DFT results

DD-PBE0 on HSE06 geometries run on 4H-CSi, substitutional Mn on the Si site (Mn_Si), 4H polytype, charge +1, spin 1, on the hexagonal site of Si, about C3v symmetry, nucleus: C with 4 Si at 1.88 to 1.89 Å, 3.62 Å from the atom with the most spin, mean of 3 alike (remark: may be spin-contaminated) finished: A_iso(¹³C) = 0.46 MHz, ¹³C anisotropic hyperfine parameter b (A∥ = a + 2b) = 0.56 MHz, Voronoi spin population of the atom = 0.000 electrons
HSE06 run on cubic diamond (C), Al on a lattice site (Al_C), charge 0, spin 1/2, about C3v symmetry, nucleus: C with 3 C at 1.50 to 1.52 Å and 1 Al at 1.77 Å, 2.92 Å from the atom with the most spin, mean of 3 alike finished: A_iso(¹³C) = 3.40 MHz, ¹³C anisotropic hyperfine parameter b (A∥ = a + 2b) = 4.62 MHz, Voronoi spin population of the atom = 0.032 electrons, N_s↑ − N_s↓ in the atom's PAW sphere = 0.001 electrons, integrated p spin density inside the atomic PAW sphere = 0.022 electrons